First-principles data

Formula & Theory & Remark & Adsorption energy relative to the gas-phase atom after incorporation into or restructuring of the surface [eV] \\
\hline
isolated Zr adatom on Cu(110) & r2SCAN+rVV10 & this method missed its lab check on metal adatoms; one such structure, met by chance & -5.579 \\